First-principles data

When a neutral vacant Ti site in monoclinic ZrTiTe₄ (space group P2/m, monoclinic) (periodic cell with 48 atoms) is calculated with vdW-DF, the DOS near E_F (about ±0.4 eV) is 0.430 states/eV per atom.

We ran r2SCAN+SOC on a Nb-on-Sc substitution in trigonal ScZrSnC (space group P3̄m1, trigonal) (site fraction 1/8) (remark: doubtful: the average over energy may be far from the value at the Fermi level itself, and can even change the other way) and found that its DOS near E_F (about ±0.4 eV) is 0.391 states/eV per atom.

We ran HSE on orthorhombic TaV₃Pt₄ (space group Fmm2, orthorhombic) and found that its DOS near E_F (about ±0.4 eV) is 0.608 states/eV per atom and its enthalpy of mixing ΔH_mix from the Pmma end members VPt and TaPt is -19.46 meV/atom.

When a neutral C interstitial in Mg3Y3CuZnGa (space group P3) (27-atom cell) is calculated with HSE, the DOS near E_F (about ±0.4 eV) is 0.556 states/eV per atom.

We ran rMS-RPBEl on a neutral vacant Ce site in tetragonal CeCr₂CSi₂ (space group P4/mmm, tetragonal) (periodic cell with 24 atoms) and found that its DOS near E_F (about ±0.4 eV) is 0.809 states/eV per atom.

When a neutral In vacancy (10-fold site) in Au2AgIn2 (space group Pmmn) (30-atom cell) is calculated with GGA-PBEsol, the DOS near E_F (about ±0.4 eV) is 0.337 states/eV per atom.

We ran r²SCAN on Zr substituting for Ba in Ba2SrInO (space group P4/mmm) (1 in 12) and found that its DOS near E_F (about ±0.4 eV) is 0.547 states/eV per atom.

We ran mBEEF on a neutral interstitial O atom in orthorhombic V₂ReMoS₈ (space group Pmm2, orthorhombic) (periodic cell with 24 atoms) and found that its DOS near E_F (about ±0.4 eV) is 0.306 states/eV per atom.